Calculated properties

1. AlTaO4 [Pbcn], neutral O vacancy (next to 1 Al and 2 Ta), 48-atom cell: DFT-PBE theoretical widest band gap in the vicinity of the Fermi level 2.200 eV, theoretical HOMO-LUMO gap 0.562 eV
2. monoclinic Zn5S3Te2 [#5], (1 0 0) slab, 4.5 Å thick film: DFT-PBEsol theoretical bandgap energy 2.14 eV
3. rhombohedral Li2SbAsO6 [#146]: DFT-PBEsol mixing energy relative to LiAsO3 and LiSbO3 in the R-3 structure 9.490 meV per atom
4. Cd4Mg2S3Se3 [P-3m1], I substituting for S (next to 6 Mg), 1 in 9: DFT-PBE (remark: doubtful) substitution energy E_sub 0.66 eV